When a (100)-oriented surface of orthorhombic Sn3O4 (Pbam, orthorhombic) (7.3 Å thin film) is calculated with vdW-DF-C09, the ionization energy is 5.5 eV.
We ran hybrid DFT (HSE06) on a (101)-oriented surface of tetragonal VMo4GeSi2 (I4/mcm, tetragonal) (10.8 Å thin film) and found that its density of states within about 0.2 eV of the Fermi level is 0.553 states/eV per atom.
We ran hybrid DFT (HSE06) on the (100) surface of In3Ga2Sb5 (I-4m2) (6.7 Å film) and found that its calculated band gap is 0.5 eV.
We ran mBEEF on tetragonal RuCo8S8 (I4/mmm, tetragonal) and found that its density of states within about 0.4 eV of the Fermi level is 0.485 states/eV per atom.